Pb7Se5Te2 [C2/m], neutral selenium vacancy (site 3 of 3), 42 atoms per supercell, pure elements as reference by GGA-PBEsol → defect formation enthalpy ΔH_f 2.23 eV
Mn2Fe [C2/m] by MEAM (force field) → G_VRH 37.65 GPa, aggregate Young's modulus Y (VRH) 104.0 GPa, Poisson's ratio ν_H in the Hill approximation 0.381, aggregate compressional wave velocity V_P 5.103 km/s, transverse sound velocity v_t of the polycrystalline aggregate 2.236 km/s, Debye temperature Θ_D from the average sound velocity 326.7 K
titanium zirconium cobalt silicide (TiZrCoSi2) [F222] by GGA-PBEsol (remark: doubtful: it relaxed to a cell whose proportions differ from the given one's by over 8%) → bulk modulus B_0 157 GPa
In-Sn compound In8Sn [I4/mmm], (110) facet, 13.6 Å slab by GGA-PBEsol → vacuum work function 4.08 eV
Cu2SnSeTe2 [Cmc21] by r²SCAN → formation energy -0.21 eV atom⁻¹
YScN2 [I41/amd] by PET-OMAD-S+D3(BJ) (machine-learned potential) → lowest Γ-point phonon frequency excluding acoustic modes (imaginary reported as negative) 144.8 1/cm
palladium platinum telluride (PdPt3Te8) [R-3] by GGA-PBEsol → formation energy -0.31 eV atom⁻¹
Sn3GeS2Se6 [P3m1], neutral Se vacancy (site 6 of 6), 36-atom cell by LDA → theoretical max. energy gap near E_F 0.350 eV, theoretical energy gap between occupied and unoccupied states 0.350 eV
Pb4Sn2S2TeSe3 [Amm2] by LAK (remark: doubtful: it includes the strain energy of another functional's geometry) → E_mix (ref. Pb2SnSSe2 and Pb2SnSTe2, both I4/mmm) -5.777 meV per atom
YSc2O4 [Cmcm], P substituting for O (next to 2 Sc and 2 Y), 1 in 24 by r²SCAN → substitution energy E_sub 5.45 eV
La-Y-Ru-Zn compound LaYRu2Zn [Cm], titanium substituting for yttrium, 1 out of 6 by vdW-DF-C09 (remark: doubtful: it includes the strain energy of another functional's geometry) → substitution energy E_sub 0.89 eV
Y-Rh-Cu compound Y2Rh3Cu [R-3m], gold substituting for copper, 12.5% Au-doped by r²SCAN → cell parameter a 5.402 Å, c-axis length 12.35 Å, mean distance between the dopant and its 6 nearest neighbours 2.659 Å, relative change in mean atomic volume 0.812 %
zinc tungsten oxide (ZnWO4) [P2_1/c], (001) facet, 5.1 Å slab by r2SCAN+rVV10 → EA 4.45 eV
Ca2Cu3ZnGa4 [P-4m2], Ge substituting for Ga (site 3 of 3), 1 in 16 by optB88-vdW (remark: doubtful: it includes the strain energy of another functional's geometry) → substitution energy E_sub -0.09 eV
SnGeSSe3 [P2_1/m], free-standing 2D crystal, number of layers: 1 by rVV10 → EA 5.80 eV
ZrZn2Sb [I-4m2] by PET-MAD-S 1.6 (machine-learned potential) → elastic tensor component C44 58.23 GPa, Poisson's ratio ν_H in the Hill approximation 0.243, aggregate compressional wave velocity V_P 4.734 km/s, transverse sound velocity v_t of the polycrystalline aggregate 2.758 km/s, Debye temperature Θ_D from the average sound velocity 343.6 K